| formula | symmetry | functional | remark | top optical phonon [cm-1] |
|---|---|---|---|---|
| Hf$_{2}$NbMn$_{3}$ | R$\bar{3}$m | MACE-MPA-0 (machine-learned potential) | without LO-TO splitting | 302 |